DFT results

When the iridium zinc gallium silicide Ir₄Zn₂GaSi (space group R3̄m) is calculated with r²SCAN, the shear elastic modulus is 104 GPa and the Young modulus is 274 GPa.
When VGa2Al (space group I-4m2) is calculated with r2SCAN+rVV10, the shear elastic modulus is 103 GPa and the Young modulus is 247 GPa.
When GdBi₃₀CrSe₄₀S₈ (space group P1) is calculated with r2SCAN+rVV10, the shear elastic modulus is 17 GPa and the Young modulus is 43 GPa.
When the cesium scandium copper phosphide Cs₂ScCuP₂ (space group P4̄m2) is calculated with r2SCAN+rVV10, the shear elastic modulus is 20 GPa and the Young modulus is 48 GPa.
When La₂O₂Te (space group I4/mmm) is calculated with r2SCAN+rVV10, the shear elastic modulus is 38 GPa and the Young modulus is 99 GPa.
When the tungsten rhenium silicide WReSi₄ (space group Cmmm) is calculated with r²SCAN, the shear elastic modulus is 173 GPa and the Young modulus is 418 GPa.
When Pd13Be11Ga2 (space group Cmmm) is calculated with r²SCAN, the shear elastic modulus is 44 GPa and the Young modulus is 121 GPa.
When Hf16Ni31HgAl16 (space group Cm) is calculated with r²SCAN, the shear elastic modulus is 47 GPa and the Young modulus is 128 GPa.
We ran r²SCAN on Yb2TaN3 (space group C2/c) and found that its shear elastic modulus is 52 GPa and its Young modulus is 134 GPa.
When the magnesium scandium gallium oxide MgSc₂Ga₂O₇ (space group Pm) is calculated with r²SCAN, the shear elastic modulus is 80 GPa and the Young modulus is 208 GPa.
When the hafnium titanium oxide Hf₂TiO₆ (space group C2/c) is calculated with r2SCAN+U, the shear elastic modulus is 97 GPa and the Young modulus is 257 GPa.
When La6Zr3N10 (space group C2/m) is calculated with r²SCAN, the shear elastic modulus is 65 GPa and the Young modulus is 167 GPa.
When SiBCP (space group Pmm2) is calculated with r2SCAN+rVV10, the shear elastic modulus is 184 GPa and the Young modulus is 421 GPa.
When the strontium platinum phosphide SrPt₄P₆ (space group C2/m) is calculated with r²SCAN, the shear elastic modulus is 77 GPa and the Young modulus is 197 GPa.
When the niobium vanadium silicide NbV₂Si (space group P4₂/mmc) is calculated with r²SCAN, the shear elastic modulus is 87 GPa and the Young modulus is 228 GPa.
When the calcium rhenium oxide Ca₇Re₈O₃₂ (space group P4̄) is calculated with r²SCAN, the shear elastic modulus is 31 GPa and the Young modulus is 80 GPa.